First-principles data

monoclinic W$_{3}$MoSe$_{2}$Te$_{6}$ [Pm, No. 6], -4.5% biaxial (001) strain at constant perpendicular cell length / r²SCAN+D3(BJ) / ⟨d$_{NN}$⟩: 2.643 angstrom / distance from tellurium to the closest atom in its first coordination shell: 2.678 angstrom / longest Te–neighbour distance in the first coordination sphere: 2.759 angstrom